- Ir₂O₇Sr₂ (Fd-3m, no. 227), (1 1 1) face: r2SCAN (remark: on the second side of (111), with the saddle 0.20 eV below the gas) r2SCAN activation energy for CH₄ dissociation from the gas phase 0.00 eV
- theta-aluminum oxide: DD-RSH-CAM computed difference between the lowest direct and fundamental band gaps (E_dir − Eg) in DD-RSH-CAM 0.32 eV
- TlCu4Se3 (P4/mmm): r²SCAN+rVV10, with faces that a learned potential relaxed and DFT didn't formation energy of a 5 nm nanoparticle from MLIP-relaxed slabs (no DFT relaxation) -0.163 eV/atom
- Hg4MnAl2Te8 (I-4m2): r²SCAN+rVV10 degree of elongation of the equilibrium particle shape 1, flatness of the equilibrium crystal shape 1.012, proportion of the equilibrium particle surface occupied by the dominant facet type 39 %, Wulff-averaged surface energy 0.34 J/m^2, formation energy at a particle size of 5 nm -0.254 eV/atom, Wulff crystal sphericity 0.93
- CoMg₂Sc₂ (I4/mmm, no. 139): r2SCAN largest site-resolved magnetic moment 1.49 μ_B, μ_0M_s 0.00 T, magnitude of the spin polarization at the Fermi level 0.00 %, energy of the lowest non-ferromagnetic order relative to the ferromagnetic state -7 meV per magnetic atom
- ThSiO₄ (thorium orthosilicate) (P2₁/c, no. 14): py-sc-fermi, on r²SCAN's energies with HSE06's band edges (remark: or less) log10 of the electron carrier density n (cm⁻³) at room temperature 0.00
- Mn3CoSi4 (R3): PBEsol (remark: 39% if the elements aren't told apart) proportion of the equilibrium particle surface occupied by the dominant facet type 25 %
- ZrCuSiAs-type LaMnAsO (P4/nmm), interstitial He: r2SCAN Eb of one added He atom -1.42 eV, ΔV on adding one He atom 10.0 Å^3, change in total magnetization of the cell upon insertion of one He atom 0.00 μ_B
- wolframite-type manganese molybdate (P2/c, no. 13): r²SCAN+rVV10 G 55 GPa, modulus of elasticity 146 GPa
- C₄Hf₃Zr (Pm-3m, no. 221): r2SCAN atomic volume 13 Å³/atom
- Al₃FeTa₂ (P6₃/mmc, no. 194), (11-20) face: r2SCAN E_surf 2.4 J/m^2
- Cu₂Se₃SnTeZn (Cm, no. 8), (1 0 0) face: r²SCAN+rVV10 E_surf 0.5 J/m^2
- C6H12O (Pc), (10-1) surface: r²SCAN+rVV10 E_surf 0.2 J/m^2
- NbFeSb (F-43m): r2SCAN density 8.64 g/cm^3, decomposition energy ΔEd (compound minus competing phases) -19 meV per atom, crystal binding energy relative to isolated atoms 4.80 eV/atom
- Cd₃S₄Zn (I-42m, no. 121): r²SCAN+rVV10 formation energy from the elements -0.8 eV/atom
- gamma-tantalum oxynitride: r2SCAN density 8.68 g/cm^3, decomposition energy ΔEd (compound minus competing phases) 42 meV per atom, crystal binding energy relative to isolated atoms 7.33 eV/atom